{"compound": "orthorhombic tellurium (Te)", "space_group": "Cmmm", "method": "r2SCAN+rVV10", "DOS at the Fermi level (SOC included) [per eV per atom]": 0.49}
{"compound": "rhombohedral PdCuZn₆", "space_group": "R3̄m", "method": "DFT (r2SCAN)", "width of the hyperbolic region [eV]": 0.00, "interband ε2 averaged over 800–2500 nm": 7.2}
{"compound": "Y2HfCo", "space_group": "Pnma", "method": "DFT (r2SCAN)", "Y 4d PDOS at EF (states/eV/Y atom)": 0.84, "Hf 5d PDOS at EF (states/eV/Hf atom)": 1.27, "Co 3d PDOS at EF (states/eV/Co atom)": 0.59}
{"compound": "tetragonal La₂MgRh₅B₂", "space_group": "P4/mbm", "method": "DFT (r2SCAN)", "B 2p PDOS per atom integrated over occupied states": 2.3, "normalized first moment of the occupied B 2p projected density of states about EF [eV]": -3.97}
{"compound": "monoclinic Tl₂Mn₂ZrS₄", "space_group": "C2/m", "method": "DFT (r2SCAN)", "shortest Mn–S distance [Å]": 2.33, "shortest Zr–S distance [Å]": 2.65, "shortest Tl–S distance [Å]": 3.22}
{"compound": "monoclinic Rb₂Li₂SrF₇", "space_group": "C2/m", "method": "r2SCAN shifted to the HSE06 gap", "n(0)": 2.33, "electronic dielectric constant": 5.41, "birefringence in the long-wavelength limit": 1.712, "Δn at 589 nm": 1.026, "direct absorption onset at α = 1 μm⁻¹ [eV]": 0.99, "theoretical onset energy in excess of the band gap Eg [eV]": 0.06}
{"compound": "orthorhombic RbAuUTe₃", "space_group": "Cmcm", "method": "r2SCAN+rVV10", "Rb 4p PDOS per atom integrated over occupied states": 6.0, "band center ε_4p − E_VBM of occupied Rb states [eV]": -11.39, "Au 5d PDOS per atom integrated over occupied states": 9.7, "band center ε_5d − E_VBM of occupied Au states [eV]": -4.13, "U 6d PDOS per atom integrated over occupied states": 2.5, "U 5f PDOS per atom integrated over occupied states": 3.0}
{"compound": "rhombohedral RbYO₂", "space_group": "R3̄m", "method": "DFT (r2SCAN)", "C11 [GPa]": 195, "C12 [GPa]": 55.1, "C13 [GPa]": 35.6, "C33 [GPa]": 156, "C44 [GPa]": 34.1, "C14 [GPa]": 5.8}
{"compound": "rhombohedral La₅Y₃P₈", "space_group": "R3̄m", "method": "r2SCAN+rVV10", "density of states at the Fermi level [per eV per atom]": 0.043}
{"compound": "rhombohedral Rb₃PaSb₃Se₈", "space_group": "R3̄m", "method": "r2SCAN+rVV10", "magnetic moment [μB/atom]": 0.07}
{"compound": "RbPaV2O7", "space_group": "P4/mmm", "method": "DFT (r2SCAN)", "theoretical min. direct gap [eV]": 0.41, "theoretical band gap including spin-orbit coupling [eV]": 0.32}
{"compound": "monoclinic ordered AuI₀.₅Br₀.₅", "space_group": "P2/c", "method": "r2SCAN+rVV10", "magnitude of the Br quadrupole coupling constant [MHz]": 277, "highest NQR transition frequency for Br [MHz]": 148}
{"compound": "trigonal SrLaNi₂P₂", "space_group": "P3̄m1", "method": "DFT (r2SCAN)", "C11 [GPa]": 176, "C12 [GPa]": 74.5, "C13 [GPa]": 57.6, "C33 [GPa]": 143, "C44 [GPa]": 46.9, "C14 [GPa]": -5.9}
{"compound": "Ga5Sn2", "space_group": "C2/m", "method": "DFT (r2SCAN)", "Ga 4s PDOS at EF (states/eV/Ga atom)": 0.061, "Ga 4p PDOS at EF (states/eV/Ga atom)": 0.25, "Sn 5s PDOS at EF (states/eV/Sn atom)": 0.078, "Sn 5p PDOS at EF (states/eV/Sn atom)": 0.41}
{"compound": "RhCu6Au2", "space_group": "P6/mmm", "method": "DFT (r2SCAN)", "Rh-site Vzz [×10²¹ V/m²]": 4.83, "Rh quadrupolar asymmetry parameter ηQ": 0.07, "Cu-site Vzz [×10²¹ V/m²]": 2.01, "Cu quadrupolar asymmetry parameter ηQ": 0.33, "magnitude of the Cu quadrupole coupling constant [MHz]": 10.7, "highest NQR transition frequency for Cu [MHz]": 5.43}
{"compound": "orthorhombic LiIrB", "space_group": "Fddd", "method": "DFT (r2SCAN)", "density of states at the Fermi level [per eV per atom]": 0.088}